DFT results

Formula & Symmetry & System & Functional & Remark & Result \\
\hline
AlI adsorbed on Cu(111) & - & - & rev-vdW-DF2 & - & shortest bond from adsorbate Al to surface Cu 2.41 Å; Al-I bond length within the adsorbate 2.48 Å \\
transition state of the gas-phase reaction Si(CH3)3(NHSi(CH3)3) + C6H5OH → Si(CH3)3(OC6H5) + Si(CH3)3(NH2) & - & singlet path; second reactant: a molecular model of a phenolic hydroxyl; surface modeled: an oxidised carbon mask, or a resist & ωB97X-D3(BJ) & - & Si-N distance (breaking bond) 1.88 Å; Si-N Mayer bond order (breaking bond) 0.77; H-O distance (breaking bond) 1.61 Å; H-O Mayer bond order (breaking bond) 0.15; Si-O distance (forming bond) 2.32 Å; Si-O Mayer bond order (forming bond) 0.31 \\
gas-phase dissociative ionization e⁻ + InMe2(NEt2) → InMe(NEt2) + CH3⁺ + 2 e⁻ & - & - & B2GP-PLYP-D3(BJ)//ωB97X-D3(BJ) & not checked against measurements & thermochemical threshold energy at 0 K 12.41 eV \\
BaF$_{2}$ & Fm-3m, #225 & cleavage on the (110) plane, fluorite structure, cleaved between atomic layers 2.19 Å apart, both surfaces terminated by Ba and F & DFT-r2SCAN & - & traction (at a rigid opening of 0.15 Å) 4.28 GPa; traction (at a rigid opening of 0.3 Å) 6.52 GPa; traction (at a rigid opening of 0.45 Å) 7.42 GPa; traction (at a rigid opening of 0.55 Å) 7.54 GPa; traction (at a rigid opening of 0.6 Å) 7.51 GPa; traction (at a rigid opening of 0.8 Å) 6.93 GPa \\
dissociation of adsorbed Al(CH$_{3}$)$_{3}$ into adsorbed Al(CH$_{3}$)$_{2}$ and CH$_{3}$ on Cu-precovered, Al-terminated θ-CuAl$_{2}$(001) (21.9 Cu/nm²) & - & 1.46 nm² of surface per periodic cell & harmonic transition-state theory on RPBE//rev-vdW-DF2 & the surface itself rearranges; the layer rearranges into a lower form than its reference; an adsorbed state may be short-lived; the layer has a lower arrangement that the search missed; the barrier may be too high, as the path starts above the reactants' lowest state; counts from the reactant's rearranged layer; the top may be too high, as its layer is in a higher form than the reactant's; the layer is metastable & log10 of the forward rate constant in s⁻¹ (200 °C) 4.5; log10 of the forward rate constant in s⁻¹ (300 °C) 5.9; log10 of the forward rate constant in s⁻¹ (400 °C) 7.0 \\
single Na atom on S-deficient freestanding monolayer 1T-HfS$_{2}$, one S atom removed from the top surface & - & - & HSE06+rVV10 on r²SCAN+rVV10 geometries & the same calculation in r2SCAN+rVV10 missed its lab check & energy relative to the free atom (at the transition state for passing through) 1.42 eV; energy relative to an adatom on the pristine sheet (at the transition state for passing through) 3.68 eV \\
SiN(CH$_{3}$)$_{2}$ adspecies on the Si termination of tetragonal WSi$_{2}$(112) & - & - & rev-vdW-DF2 & - & shortest bond from adsorbate N to surface Si 1.90 Å; shortest bond from adsorbate Si to surface Si 2.38 Å; shortest bond from adsorbate Si to surface W 2.68 Å; C-N bond length within the adsorbate 1.48 Å; N-Si bond length within the adsorbate 2.04 Å \\
wurtzite GaN & P63mc & interstitial Pd & r²SCAN with HSE06 band edges & a lower state may be missing; a further charge may be stable; a charge may not be stable & highest stable charge 3 e \\
alpha-Al$_{2}$O$_{3}$ & R-3c, #167 & N-N pair (NO–NO), charge +2, C1 symmetry, atom: the other of the defect's two N, with 1 N and 3 Al as neighbours & DFT-r2SCAN & - & single-atom (Einstein) wavenumber (stiffest axis, with all other atoms held) 976 cm-1; single-atom (Einstein) wavenumber (middle axis, with all other atoms held) 560 cm-1; single-atom (Einstein) wavenumber (softest axis, with all other atoms held) 464 cm-1 \\
SiMe2(NMe2)2 adsorbed on Si0.5Ge0.5(100), with OH on each dimer's Si and H on its Ge, on alternate sides of the row & - & coverage 0.82 per nm², intact & rev-vdW-DF2//r²SCAN+rVV10 & not checked against measurements; one random arrangement of the alloy & adsorption energy (negative if bound) -0.87 eV \\
ZrO$_{2}$ in the antipolar Pbca structure, dual-substituted on the cation sublattice with 6.25% Lu and 6.25% Ta & - & fully relaxed, single Zr$_{28}$Lu$_{2}$Ta$_{2}$O$_{64}$ SQS & r²SCAN+rVV10 & not checked against measurements & shortest edge of the pseudocubic cell 5.031 Å; middle edge of the pseudocubic cell 5.084 Å; longest edge of the pseudocubic cell 5.256 Å \\
beta-Si$_{3}$N$_{4}$ & - & Pb substitutional on Si (PbSi) & DD-RSH-CAM & this charge state isn't settled & distance from the Pb atom to its nearest neighbour, N (charge +1) 2.01 Å; displacement of the Pb atom from the lattice site (charge +1) 0.15 Å; distance from the Pb atom to its nearest neighbour, N (charge 0) 2.03 Å; displacement of the Pb atom from the lattice site (charge 0) 0.10 Å; distance from the Pb atom to its nearest neighbour, N (charge -2) 2.21 Å; displacement of the Pb atom from the lattice site (charge -2) 1.91 Å \\
BP & F-43m, #216 & perfect 60° dislocation, Burgers vector 1/2⟨110⟩, line along ⟨110⟩, glide plane (111), core structure: glide set, with a 5/7 ring and a single period, dipole array with cores 16 Å apart & DFT-r2SCAN & not checked against measurements; the cell has little or no gap, so it may not be converged & shortest B-P bond (at the P core) 1.88 Å; longest B-P bond (at the P core) 2.24 Å; P-P bond length (at the P core) 2.19 Å \\
clean (100) facet of TiN & - & ordered monolayer of the carboxylic acid C11H5F17O2 (R-COOH → RCOO* + ½ H2, R = 1H,1H,2H,2H-perfluorodecyl), grafting density 2.8 molecules/nm², 1 per simulation cell & r²SCAN+rVV10 on rev-vdW-DF2 geometries & this kind of calculation missed its lab check; such changes were mostly too negative & change in work function on coating 0.96 eV \\
isolated neutral Si–Fe atom pair & - & zero of energy at infinitely separated atoms, lowest electronic state obtained & scalar-relativistic LDA & not checked against measurements & interaction energy (0.2 Å apart) 6987.2 eV; interaction energy (0.25 Å apart) 4464.5 eV; interaction energy (0.3 Å apart) 2925.6 eV; interaction energy (0.35 Å apart) 1972.5 eV; interaction energy (0.4 Å apart) 1377.0 eV; interaction energy (0.45 Å apart) 990.4 eV \\
Cu at the Σ5 (310)[001] symmetric tilt grain boundary in fcc Ir & - & one solute atom per 0.94 nm² & DFT-r2SCAN & not checked against measurements & free-surface segregation energy from a substitutional site in bulk Ir (negative if bound) (solute at its most stable site on either fracture surface) -1.19 eV \\
OH-terminated m-ZrO$_{2}$(-111) (4.5 bridging OH nm⁻²) & - & N atom (bonded to 2 C, and to Zr of the surface) of intact adsorbed pyridine, adsorbed at an areal density of 0.75/nm² & r²SCAN+rVV10 & - & bond length N-C 1.34 Å; bond length N-Zr (to the surface) 2.51 Å; height above the adsorbate-free surface's top heavy atom 0.9 Å \\
bulk LaF$_{3}$ crystal & P-3c1 & etch reaction LaF3(s) + TMEDA(g) → LaF3(TMEDA)(g) (TMEDA = tetramethylethylenediamine) & RPBE//r²SCAN+rVV10 & only r2SCAN+rVV10 has a lab check's verdict & overall reaction energy per atom removed 1.32 eV \\
surface reaction CHC(ads) + O(ads) → C2(ads) + OH(ads) on W(110) & - & - & harmonic transition-state theory on RPBE//rev-vdW-DF2 & - & log10 of the forward rate constant in s⁻¹ (200 °C, per site at unit coverages) -5.9; log10 of the forward rate constant in s⁻¹ (300 °C, per site at unit coverages) -2.6; log10 of the forward rate constant in s⁻¹ (400 °C, per site at unit coverages) -0.2; log10 of the backward rate constant in s⁻¹ (300 °C, per site at unit coverages) 7.7 \\
(NH$_{2}$ + H)/Si(100)-(2×1) (one pair per dimer, all NH$_{2}$ on one side of the row) & - & C atom (bonded to H and 2 C; one of 3 alike) of intact adsorbed MgCp2, adsorbed at an areal density of 0.85/nm² & HSE06 ΔSCF on r²SCAN+rVV10 geometries & its lab check passed, but had no case like this; partly dissociated, with a bond stretched by over 18% & core-level C 1s binding energy (from the vacuum level of the adsorbate-free surface, calibrated to one measured line) 287.15 eV \\
gas-phase protolysis Ru(C2H5)Cp(CO)2 + HCl → RuCpCl(CO)2 + C2H6 & - & - & ωB97X-D3(BJ) & - & reaction entropy at 298 K and 1 bar 10.9 J/(mol K); zero-point contribution to the reaction enthalpy 9.1 kJ/mol \\
InAs:Se (F-43m, N_Se = 5.6×10²⁰ cm⁻³, 3.12% of As sites) & - & periodic doping, neutral charge state, lattice vectors held at pristine r2SCAN+rVV10 values, SOC off & HSE06 on r²SCAN geometries & not checked against measurements; the sampled k-points may miss some valleys & Fermi level above the conduction band edge 1.387 eV \\
a-In-Ga-O (cation ratio In:Ga = 1:5) & - & O atom (neighbours Ga at 1.85 Å (which has 4 O), Ga at 1.99 Å (5 O), In at 2.15 Å (6 O); 2.32 Å from the defect) at interstitial H (charge -1; as H on metal; nearest metals Ga at 1.6 Å, Ga at 2.0 Å, Ga at 2.4 Å, In at 3.1 Å and Ga at 3.2 Å) & r²SCAN ΔSCF & not checked against measurements; a learned potential made the glass; usually not the lowest form at this charge; without the cell's charged background, about 0.2 eV higher per unit of positive charge & core-level O 1s binding-energy shift (relative to its element's mean in the defect-free film) -1.20 eV \\
(010)-oriented α-MoO$_{3}$ with 1.5 HF/nm² adsorbed on a previously adsorbate-free surface & - & reaction HF(g) → HF(surface, split or whole), simulation cell with a 1.29 nm² cross-section parallel to the surface & rev-vdW-DF2//r²SCAN+rVV10 & not checked against measurements; the slab may be too thin & mean reaction energy (from zero up to this coverage) -0.29 eV; mean reaction energy (from 0.8 per nm² up to this coverage) -0.38 eV \\
amorphous phase of InGaZnO$_{4}$ & - & reaction In-O + H2O → In-OH + H-O of one molecule with one In-O bond, at one 2.09 Å bond picked as typical, with the attacked In bonded to 5 O, and the leaving O to 1 Ga, 1 Zn and 1 In at angles of 102° and 137° to the bond & r²SCAN+rVV10 & this method missed its lab check on reaction energies; a learned potential made the glass; other bonds change too; the search is unsure in glasses with a metal; the attacked bond doesn't fully break; the search may have missed a lower form & reaction energy (from the free gas and the empty glass, negative if favourable) 0.99 eV \\
hydroxylated m-HfO$_{2}$(-111) with 2.3 terminal and 2.3 bridging OH groups per nm² & - & band of the bend of OH bonded to two Hf (the 3rd highest in wavenumber of 5 such; one mode per cell) at the reacting site after the step O-H* + HfCl4 → O-HfCl3* + HCl, cell covering 1.3 square nanometres & DFT-PBEsol & not checked against measurements; the product may have lower forms; rough, from few k-points & infrared intensity (per cell, summed over both in-plane directions) 230 km/mol \\
molecule of O$_{2}$ occupying an interstice in an amorphous oxide of In and Ga in the atomic ratio 1:2 & - & vs. gas-phase O$_{2}$, Fermi level set to the CB edge, site by a void, relaxed structure for q = 0: triplet O$_{2}$, zero metal coordination on each O & DFT-HSE06 & a learned potential made the glass; not checked against measurements, and a related check on crystals missed; without dispersion; one site in one model & formation energy (charge 0) 1.30 eV \\
a-SiO$_{2}$ slab with 4.1 surface OH per nm² & - & reaction C4H12NSi* + H2O → C4H13NOSi + H* at a full inhibitor layer of bis(dimethylamino)dimethylsilane (bound by SiMe2(NMe2)2 + H* → SiC4H12N* + C2H7N; 2.1 per nm²), 1.45 nm² slab cell, gas phase at 10 Pa & transition-state theory on rev-vdW-DF2//r²SCAN+rVV10 & r2SCAN+rVV10 missed its lab check on layers' densities and losses; one patch of a glass that a learned potential made; the loss may only thin the layer; the slab has a lower form & log10 of the net rate per site in s⁻¹, ignoring competing reactions (150 °C) -11.2; log10 of the net rate per site in s⁻¹, ignoring competing reactions (250 °C) -9.1; log10 of the net rate per site in s⁻¹, ignoring competing reactions (350 °C) -7.7; log10 of the net rate per site in s⁻¹, ignoring competing reactions (450 °C) -6.6 \\
gaseous Hf(GeH3)Cl3 & - & name: trichloro(germyl)hafnium & ωB97M-V without VV10//ωB97X-D3(BJ) & - & dipole moment 0.76 D \\
the reaction SiH3Cl* → SiH3* + Cl* on Si-terminated NiSi2(111) precovered with 3.3 (EtCp) per nm² & - & 1.54 nm² cell & optB88-vdW//rev-vdW-DF2 & not checked against measurements; the layer rearranges into a lower form than its reference; the layer has a lower arrangement that the search missed; the search may have missed a lower arrangement of the layer & reaction energy (each species adsorbed separately) -0.03 eV \\
tetragonal (P42/nmc) Hf0.25Zr0.75O2 with Ca on 3.12% of the cation sites and compensating vacancies on 1.56% of the O sites & - & stress-free, one quasi-random Zr24Hf7CaO63 cell & DFT-r2SCAN & not checked against measurements & mean optical permittivity 4.94 \\
CH3C(C)CHC(C)C adsorbed on Ru(0001) & - & - & rev-vdW-DF2 & this method missed its lab check & formation energy (against CH4(g) and H2(g)) 6.78 eV \\